Simulation summary

Task: estimate the r²SCAN on r²SCAN+rVV10 geometries result for a free-standing (101) slab of polar orthorhombic (Pca21) HfO2 with 4 cation layers (polarization along c, 1 OH⁻ adsorbed on the positive surface and 1 H⁺ on the negative surface per 36 Å² cell) (remark: not checked against measurements).
Answer: E_surf (mean of both faces, relative to the crystal and free H2O at 0 K) 1.3 J/m2, relative energy ΔE taking the bulk m-phase (P21/c) and isolated H2O at 0 K as zero 804.2 meV per cation, polymorph energy of the bulk from which the slab was cut, measured from the monoclinic (P21/c) bulk 61.7 meV per cation and reaction energy ΔE per +/− charge pair deposited on the surfaces of the adsorbate-free slab, with H2O as reactant (negative if downhill) -2.902 eV

Q: What does LDA on r²SCAN+rVV10 geometries give for a free-standing (100) film of 6 cation layers cut from polar orthorhombic (Pca21) ZrO2 (polar axis c, at +1.5% biaxial strain, bare) (remark: not checked against measurements; it may have no barrier to the lower form; only metastable)?
A: The E_surf (mean of both faces, relative to the equally strained crystal) is 1.7 J/m2, the E_rel (ref. bulk m-phase, P21/c, at zero strain) is 558.3 meV per cation and the absolute difference in E_vac between the top and bottom surfaces is 0.00 eV.